AlP (F-43m) with Se replacing 3.12% of the P atoms (7.6×10²⁰ cm⁻³), periodically repeated neutral dopants, lattice constants fixed at the undoped r2SCAN values, no SOC by LAK on r²SCAN geometries (remark: not checked against measurements) => doping-induced valence band edge shift (aligned at the host cores) -0.059 eV, remaining spectral weight at the top of the valence band 99 %, VBM weight on Se 1.2 %, shift of the conduction band minimum on doping, referenced to the host atomic cores -0.045 eV, conduction-band-edge spectral weight after doping 99 %, projection of the CBM state onto Se 2.0 %
Os (No. 194), Ca on a lattice site (Ca_{Os}) by PBEsol on r²SCAN geometries (remark: not checked against measurements) => heat of solution of Ca from bulk calcium 3.32 eV
HfO2 layer on the (001) surface of germanium, Ge dangling bond (backed by three Ge) (charge -1; 0.2 Å into the Ge from the interface; nearest its centre are Ge at 0.0 Å, Ge at 2.5 Å and Ge at 2.5 Å) in a stack by PBEsol on HSE06 geometries (remark: atoms' shifts narrowly missed their lab check; one small model of the interface) => initial-state O 1s core-electron binding energy shift (ΔCEBE) induced by the defect on one atom lying 3.8 Å from its centre, the lower in value of 2 classes at that radius -0.17 eV, initial-state contribution to the defect-induced O 1s binding-energy shift ΔEB of an individual atom 3.8 Å from the defect center (algebraically higher of 2 distinct shifts at that distance) -0.08 eV, defect-induced Hf 4f core-level binding-energy shift without final-state effects, for an individual atom 3.8 Å from the defect centre -0.02 eV, defect-induced O 1s core-level binding-energy shift without final-state effects, for an individual atom 3.9 Å from the defect centre -0.07 eV, defect-induced initial-state O 1s binding-energy shift averaged over 2 atoms 4.0 Å from the defect center -0.09 eV, defect-induced Ge 2p core-level binding-energy shift without final-state effects, for an individual atom 4.0 Å from the defect centre -0.23 eV
Cu (Fm-3m), cleavage through a sheet of Zr on Cu sites in the (100) plane, 3.92 Zr per nm² or 1 per 4 primitive cells of the plane, neutral cell, cut between atomic planes 1.79 Å apart, with Zr on the relaxed surface after cleaving by r2SCAN => vacuum work function (of the face with Zr) 3.52 eV
near-interface C_O plus H in an a-HfO2/a-InGa3Zn2O8 stack, z = 6.8 Å into amorphous InGa3Zn2O8, with z = 0 at interface 2 by HSE06 (remark: one site in one model; the defect moves or rebonds away from this site; an unsure charge correction; includes a wider rearrangement of the stack; not checked against measurements) => dissociation energy for release of a free H atom, EF = E_CBM of a-InGa3Zn2O8 2.85 eV
zinc oxide (ZnO), Al-Ag pair (Al_{Zn}–Ag_{Zn}), charge 0, C1 symmetry, local vibrational mode: the 8th highest of 8, in a phonon gap by r2SCAN (remark: its lab check passed, but had no case like this) => harmonic isotopic shift on replacing ¹⁶O with ¹⁸O at a site 1.75 Å from the defect's Al -5.5 cm⁻¹
the gas-phase insertion VOCl3 + SiCl2 → VO(SiCl3)Cl2 by transition-state theory with Eckart tunneling on ωB97M-V//ωB97X-D3(BJ) (remark: this method missed its lab check on rates; part of the path wasn't followed, so the barrier may be higher; overstated, as the saddle lies below the reactants; may be far slower at low pressure) => log10 of the reaction efficiency k/k_coll at 100 °C in the high-pressure limit -5.5, log10 of the reaction efficiency k/k_coll at 200 °C in the high-pressure limit -5.4, log10 of the reaction efficiency k/k_coll at 300 °C in the high-pressure limit -5.4, log10 of the reaction efficiency k/k_coll at 400 °C in the high-pressure limit -5.4
reaction Al(Me-amd)I* → AlI* + Me-amd* on Al-terminated NiAl(100), Me-amd: N,N'-dimethylacetamidinate by harmonic transition-state theory on r²SCAN+rVV10//rev-vdW-DF2 (remark: the same calculation in rev-vdW-DF2 missed its lab check on barriers; a lower minimum than the products' lies just after the saddle) => lg(k_rev/s⁻¹) at 300 °C, site-normalised, unit coverages 6.1
aluminum nitride (AlN), Zr-O pair (Zr_{Al}–O_{N}), charge -1, spin 1/2, about Cs symmetry, nucleus: Al with 4 N at 1.85 to 1.89 Å, 3.32 Å from the atom with the most spin, mean of 2 alike by r²SCAN on HSE06 geometries (remark: the isotropic part lacks core polarization) => ²⁷Al isotropic hyperfine coupling constant 24.7 MHz, ²⁷Al anisotropic hyperfine constant b (A∥ = a + 2b) 1.43 MHz
rutile (TiO2), vacancy-Mg pair (V_{O}–Mg_{Ti}), charge -1, spin 1/2, about C1 symmetry, nucleus: Ti with 6 O at 1.91 to 2.03 Å, 3.53 Å from the atom with the most spin, mean of 2 alike by PBEsol on HSE06 geometries (remark: hardly checked against measurements for such a metal; much of the isotropic part may be the PAW potential's error; the orbital term is left out, and may be large) => isotropic hyperfine parameter a for ⁴⁷Ti -0.12 MHz
pristine Rh(111), band of the antisymmetric In-C stretch of CH3 bonded to In (one mode per cell) at the reacting site after the step InMe3 → InMe2* + Me*, cell covering 1.0 square nanometres by PBEsol (remark: such values missed their lab check in r2SCAN+rVV10; the product may have lower forms) => harmonic vibrational frequency 466 cm⁻¹
rhombohedral LaAlO3 (No. 167), Sr-Sr pair (Sr_{La}–Sr_{La}), charge 0, atom: Sr with 12 O at 2.37 to 3.07 Å, part of the defect by r2SCAN => ground-state partial charge on strontium from Bader analysis 1.60 e
zinc-blende GeSi (F-43m), interstitial Pt, ordered model, neutral by PBEsol (partly with r²SCAN force constants) + T-matrix (remark: not checked against measurements; from a small supercell, whose images affect the defect strongly; the real, disordered material conducts heat much less well; rough, as an atom is too loosely held to be harmonic) => ν_res, lowest resonant scattering frequency of phonons, sharp or broad, from phase shifts 0.85 THz
O3(ads) → O2(ads) + O(ads) on Ru(10-15) with 2.2 nm⁻² of preadsorbed trimethylenemethane, 1.35 nm² cell, tmm: trimethylenemethane by harmonic transition-state theory on r²SCAN+rVV10//rev-vdW-DF2 (remark: the same calculation in rev-vdW-DF2 missed its lab check on clean surfaces' barriers; the layer rearranges into a lower form than its reference; an adsorbed state may be short-lived; it may split as it lands; the layer has a lower arrangement that the search missed; the layer rearranges into a higher form than its reference, and a lower one may exist; the search may have missed a lower arrangement of the layer; the barrier may be far too high, as the top wasn't joined to the reactant; no saddle, as the path falls straight to the products; further bonds break past the saddle) => lg(k_rev/s⁻¹) at 300 °C, site-normalised, unit coverages -23.0
ordered Hf0.5Zr0.5O2 (No. 7), F replacing O (F_{O}), 1Hf+2Zr-coordinated O site (mean 2.11 Å), net spin polarization 1 μB in the 0 charge state and 0 μB in the -1 charge state by DD-r²SCAN (remark: a lower electronic state was found; the host also self-traps holes; such values missed their lab check) => free-to-bound emission linewidth at 0 K (hole capture in charge state -1) 0.49 eV
a-InGaZnO (In:Ga:Zn = 3:1:1), O atom (bonded to 2 In and 2 Ga; 1.59 Å from the defect) at an O vacancy (charge +2; the missing O was bonded to 2 In and 1 Ga; nearest metals Ga at 1.7 Å, In at 2.1 Å, In at 2.3 Å, In at 3.2 Å and Ga at 3.3 Å) by HSE06 on r²SCAN geometries (remark: such values missed their lab check; a learned potential made the glass) => ¹⁷O QCC (C_Q) -2.87 MHz
step CH3OH* → CH3* + OH* on the (111) surface of iridium precovered with 1.9 (Cp) per nm², 1.61 nm² of surface per periodic cell by harmonic transition-state theory on optB88-vdW//rev-vdW-DF2 (remark: the same calculation in rev-vdW-DF2 missed its lab check on clean surfaces' barriers; the layer has a lower arrangement that the search missed) => base-10 logarithm of the forward reaction rate constant in s⁻¹ at 200 °C -7.1, base-10 logarithm of the forward reaction rate constant in s⁻¹ at 300 °C -3.8, base-10 logarithm of the forward reaction rate constant in s⁻¹ at 400 °C -1.4, lg(k_rev/s⁻¹) at 300 °C, site-normalised, unit coverages -4.6, log10(reaction probability per collision from the gas) at 300 °C, site blocking by the layer ignored -14.0
O-vacancy-bound H (one per vacancy) in a-In2O3 with 150 atoms per cell, EF = EC, with ½O2 and ½H2 as reference states by HSE06 (relaxed in HSE06) (remark: a learned potential made the glass; not checked against measurements) => formation energy spread (1σ) over sites at charge +1 0.28 eV
the reaction SiFI3* → SiI3* + F* on Si/Ti-terminated C54-TiSi2(131) (axes a < b < c) by rev-vdW-DF2 (remark: this method missed its lab check; the path may rise further; it probably has a faster way to split; only an estimate, as no saddle converged) => transition-state energy referenced to the vapor-phase reactant -2.04 eV
gaseous CuO(acac), acac: acetylacetonate by PBE0-D3(BJ)//ωB97X-D3(BJ) (remark: the singlet is spin-contaminated, so the true gap may be twice this) => ΔEST (singlet minus triplet) 19.9 kJ mol⁻¹
clean NiSi(010) surface (indexed in Pnma with b as the shortest axis), Co atom (bonded to 3 C, and to 2 Si and 2 Ni of the surface) of intact adsorbed CoCp(CO)2, surface concentration Γ = 0.89 nm⁻² by r²SCAN+rVV10 (remark: the thin slab distorts; the surface is metastable, as it has a lower form; partly dissociated, with a bond stretched by over 18%) => smallest bond length d(Co–C) 1.72 Å, distance from Co to its farthest bonded C neighbor 2.32 Å, length of the shortest bond from cobalt to surface silicon 2.21 Å, max. Co-Si bond length (adsorbate-substrate) 2.24 Å, length of the shortest bond from cobalt to surface nickel 2.50 Å, max. Co-Ni bond length (adsorbate-substrate) 2.69 Å
Ni atom inserted into amorphous La2Si2O7, averaged over the lowest-energy site in each cell by PBEsol on r²SCAN geometries (remark: not checked against measurements; a learned potential made the glass) => (+/0) level relative to the valence band maximum 2.33 eV, (0/-) level relative to the valence band maximum 4.08 eV
α-quartz SiO2 (No. 154), Cu-Ga pair (Cu_{i}–Ga_{Si}), charge -1, spin 1/2, about C1 symmetry, nucleus: O with 2 Si at 1.60 to 1.72 Å and 1 Cu at 2.29 Å, 2.29 Å from the atom with the most spin by r²SCAN on HSE06 geometries (remark: this charge is never the stable one; in a test radical the isotropic part was over 25% off the all-electron value) => ¹⁷O isotropic hyperfine coupling constant -189 MHz, uniaxial hyperfine constant b of the oxygen-17 nucleus (A∥ = a + 2b) -21.7 MHz
ordered In0.5Al0.5P (No. 115), Ca replacing Al (Ca_{Al}), at the chemical-potential limit giving the lowest formation energy, Δμ(Ca) = -2.4 eV, Δμ(Al) = -1.25 eV (elemental references) by r²SCAN with HSE06 band edges (remark: not converged with the cell's size; not checked against measurements) => formation energy (charge 0, Fermi level at VBM) 2.29 eV, formation energy (charge -1, Fermi level at VBM) 2.59 eV, midgap formation energy 1.46 eV